crystal, space group, system, theory, remark, result
TiMnRhCo(110) surface, F-43m, 6.3 Å thick layer, BEEF-vdW, doubtful: it includes the strain energy of another functional's geometry, γ_surf 2.02 J/m2
Li8Pb3, C2/m, "(110) surface, 12.1 Å film", DFT-HSE06, -, N(E) within ~0.2 eV of E_F 0.223 states/eV per atom
CaLa2Pt2(100) surface, P4/mbm, 11.9 Å thick layer, vdW-DF-cx, -, calculated band gap E_g 0.00 eV
La8P3NTe4, R-3m, "neutral tellurium vacancy (site 2 of 2), supercell of 32 atoms", DFT-HSE06, -, N(E) within ~0.4 eV of E_F 0.384 states/eV per atom
In5AlP6, R3, -, DFT-PBEsol, -, hole effective mass (harmonic mean over directions) 0.212 m_0
YB6, Pm-3m, "phosphorus-on-boron substitution, substituted fraction x = 1/48", vdW-DF3-opt2, doubtful: it includes the strain energy of another functional's geometry, ΔE_sub 3.39 eV
In3Te, Pnma, -, OFR2, doubtful: it includes the strain energy of another functional's geometry, ΔE_f -0.15 eV atom⁻¹
SrCuInSe3(010) surface, P2_1/m, 8.1 Å thick layer, MACE-MPA-0 (machine-learned potential), -, γ_surf 0.35 J/m2
Sn2WMoS8, P-6m2, "chlorine-on-sulfur substitution (site 2 of 4), 12.5% Cl doping", DFT (LDA), doubtful, net spin magnetic moment per cell 0.001 μ_B; maximum site-projected spin moment 0.000 μ_B
Mg3Hf3Zr, P6_3/m, -, N12, -, N(E) within ~0.4 eV of E_F 0.876 states/eV per atom
HfAg, -, "slab model of the (001) surface, ~13 Å thick, outermost Hf replaced by Ti", DFT-PBEsol, -, mean nearest-neighbour (NN) spacing 2.805 Å; thickness d from the bottommost to the topmost atom 10.74 Å; distance from a substituent to the closest unsubstituted atom of the slab 2.746 Å
YPt3P(100) surface, I4mm, 4.0 Å thick layer, MS1, doubtful: it includes the strain energy of another functional's geometry, γ_surf 1.49 J/m2
Co4Ga3Ge(110) surface, P4/mmm, 8.0 Å thick layer, DFT (LDA), doubtful: it includes the strain energy of another functional's geometry, γ_surf 1.72 J/m2
CaFePN, P4/nmm, "(100) surface, 5.4 Å film", DFT-HSE06, -, magnetic moment per atom 0.50 μ_B/atom
ScTe, P4/nmm, "neutral Te vacancy, 32-atom cell", HISS, -, N(E) within ~0.4 eV of E_F 0.484 states/eV per atom
InAl2Sb3, Pm, "neutral In vacancy (site 1 of 2), 24-atom cell, from the pure elements", SCAN, doubtful: it includes the strain energy of another functional's geometry, formation energy 2.74 eV
MnAsSe4, -, "titanium-on-manganese substitution in a sheet, 25% Ti doping", DFT-PBEsol, -, vacuum work function 5.34 eV
ordered InP0.5Sb0.5(110) surface, I-42d, 8.8 Å thick layer, rMS-RPBEl, doubtful: it includes the strain energy of another functional's geometry, γ_surf 0.39 J/m2
SrCuBi, P63/mmc, "Cd substituting for Cu, 1 in 8", DFT-r2SCAN, -, ΔE_sub 0.51 eV
Ru4Rh5, I4/mmm, "palladium-on-rhodium substitution (next to 8 Rh and 4 Ru), substituted fraction x = 1/15", MACE-MPA-0 (machine-learned potential), -, ΔE_sub 0.28 eV
NiCuTe, P4/nmm, -, DFT-PBEsol, -, lowest ω_opt(Γ) (< 0 if imaginary) 66.19 cm-1
AuSn3Sb2, I4/mmm, "germanium-on-tin substitution (next to 4 Au and 2 Sb), substituted fraction x = 1/15", rev-vdW-DF2, doubtful: it includes the strain energy of another functional's geometry, ΔE_sub 0.61 eV
WTiO4(110) surface, I4_1md, 9.5 Å thick layer, HSE12, doubtful: it includes the strain energy of another functional's geometry, γ_surf 0.71 J/m2
MgPtAl5, P4/mmm, "lead-on-aluminum substitution (11-fold site), substituted fraction x = 1/20", DFT-HSE06, doubtful: it includes the strain energy of another functional's geometry, ΔE_sub 1.34 eV
Ga2AlNAs2, Cm, "neutral aluminum vacancy, vs. pure elements, 36 atoms/cell", DFT-PBEsol, -, formation energy 3.66 eV
CaYRhGa(010) surface, Amm2, 6.0 Å thick layer, HSE12s, -, N(E) within ~0.2 eV of E_F 0.749 states/eV per atom
AuInSn2, R3m, -, PET-OMAD-S (machine-learned potential), doubtful: it relaxed to a cell whose proportions differ from the given one's by over 8%; without LO-TO splitting, highest phonon wavenumber at q = 0 (without LO–TO splitting) 130 cm-1
LaRhNiP2, Cmme, "aluminum-on-nickel substitution, substituted fraction x = 1/6", DFT-HSE06, -, ΔE_sub 1.72 eV
TaAs2(101) surface, I4/mmm, 9.5 Å thick layer, DFT-r2SCAN, -, γ_surf 0.53 J/m2
La5Pd2Ga, Fmmm, "neutral La vacancy (14-fold site), 32-atom cell", DFT-r2SCAN, -, mean outward relaxation of the nearest neighbours around the defect -0.076 Å; largest host-atom relaxation distance 0.280 Å
Ca2Pt3Sb, R-3m, "neutral antimony-on-calcium antisite defect, supercell of 24 atoms", DFT-r2SCAN, -, mean outward relaxation of the nearest neighbours around the defect 0.017 Å; largest host-atom relaxation distance 0.566 Å
Ti2AlC MAX phase, -, "antimony-on-titanium substitution, substituted fraction x = 1/16", LAK, -, N(E) within ~0.4 eV of E_F 0.364 states/eV per atom